With r²SCAN+rVV10, we obtain for triclinic sodium silver gold bromide NaAgAu$_{2}$Br$_{6}$ (No. 1) an electron occupation of the 4d subshell per silver atom of 9.8, a VBM-referenced center of mass of the occupied Ag 4d partial DOS of -3.16 eV, an electron occupation of the 5d subshell per gold atom of 9.5, a VBM-referenced center of mass of the occupied Au 5d partial DOS of -3.70 eV, an electron occupation of the 4p subshell per bromine atom of 5.4 and a VBM-referenced center of mass of the occupied Br 4p partial DOS of -2.86 eV.